tantalum carbide (TaC) (Fm-3m, No. 225), [111] tensile deformation with full transverse and shear relaxation / DFT (r2SCAN) (remark: past the first instability in r2SCAN) / length of the most stretched Ta–C bond at 27.5% tensile strain: 2.387 Å / length of the most stretched Ta–C bond at 30% tensile strain: 2.402 Å / length of the most stretched Ta–C bond at 32.5% tensile strain: 2.417 Å / length of the most stretched Ta–C bond at 35% tensile strain: 2.431 Å / length of the most stretched Ta–C bond at 37.5% tensile strain: 2.447 Å / length of the most stretched Ta–C bond at 40% tensile strain: 2.463 Å